DFT results

Within DFT (r2SCAN), hexagonal Co6 Ge6 Ti1 in No. 191 (uniaxial strain ε = -2.25% along [0001]) is found to have an average DOS within approximately ±0.4 eV of the Fermi level of 0.588 states/eV per atom, a strain energy per atom of 7.168 meV per atom and a uniaxial tensile stress (negative in compression) of -8.393 GPa.
tetragonal Al1 Cr3 Pt12 in No. 123 was studied in HISS (remark: doubtful: the run may have ended in a false, metastable or unconverged electronic or spin state), where its average DOS within approximately ±0.4 eV of the Fermi level equals 0.479 states/eV per atom, its DOS spin polarization near E_F equals 44.12 % and its maximum spin magnetic moment on a single atom equals 3.642 μ_B.
orthorhombic C2 Tc1 U1 in No. 62 (+4.5% [001]/[100] shear strain) was studied in DFT (r2SCAN), where its average DOS within approximately ±0.4 eV of the Fermi level equals 1.162 states/eV per atom, its strain energy per atom equals 8.927 meV per atom and its shearing stress equals 5.555 GPa.
Within mBEEF, Ga4SnSb2Te in Cm is found to have an average DOS within approximately ±0.4 eV of the Fermi level of 0.089 states/eV per atom.